Calculated properties

Q: What does rVV10 give for HfTaW6S12Se4 (Imm2, orthorhombic)?
A: The DOS near EF (about ±0.4 eV) is 0.202 states/eV per atom.

Q: What does r2SCAN give for CoAgAu5 (R3m)?
A: The atomic volume is 16.8 Å³ per atom.

Q: What does SOGGA give for In5N2As2Sb (R3m, rhombohedral) (+2% uniaxial strain along [0001])?
A: The atomic volume is 23.6 Å³ per atom.

Q: What does HSE06 give for fergusonite LuNbO4?
A: The atomic volume is 11.9 Å³ per atom.

Task: estimate the LDA result for L12 Fe3Pt (+4.5% uniaxial strain along [110]).
Answer: mean Fermi speed 2.928 10⁵ m/s, spin polarisation in the vicinity of the Fermi level -51.94 % and maximum local spin moment 2.722 μ_B
As measured, unstrained Fe3Pt (Cu3Au type, Pm-3m) has an ordered moment of 2.7 μB (for Fe, 4.2 K, atomically ordered).

Q: What does r2SCAN give for TiCo7 (P-6m2, hexagonal) (remark: doubtful)?
A: The magnetic moment per atom is 1.21 μB per atom.

Q: What does r2SCAN give for CaCdO2 (P4/nmm)?
A: The atomic volume is 13.4 Å³ per atom.

Q: What does PBEsol give for Zn4HfGeO8 (C2/m, monoclinic)?
A: The atomic volume is 11.1 Å³ per atom.